the reaction SiF3I* → SiF3* + I* on Si-terminated C54-TiSi2(111) | harmonic transition-state theory on optB88-vdW//rev-vdW-DF2 (remark: the same calculation in rev-vdW-DF2 missed its lab check on barriers) | log10 of the forward rate constant in s⁻¹ (200 °C): 9.3 | log10 of the forward rate constant in s⁻¹ (300 °C): 9.8 | log10 of the forward rate constant in s⁻¹ (400 °C): 10.2 | log10 of the backward rate constant in s⁻¹ (300 °C, per site at unit coverages): 1.8 | log10 of the reaction probability per collision from the gas (300 °C): -3.1
the reaction CH3C(CH)CHC(CH)CH3* + O* → CH3C(C)CHC(CH)CH3* + OH* on Ru(10-15) | harmonic transition-state theory on r2SCAN+rVV10//rev-vdW-DF2 (remark: the same calculation in rev-vdW-DF2 missed its lab check on barriers) | log10 of the forward rate constant in s⁻¹ (200 °C, per site at unit coverages): 3.2 | log10 of the forward rate constant in s⁻¹ (300 °C, per site at unit coverages): 4.9 | log10 of the forward rate constant in s⁻¹ (400 °C, per site at unit coverages): 6.2 | log10 of the backward rate constant in s⁻¹ (300 °C, per site at unit coverages): -0.8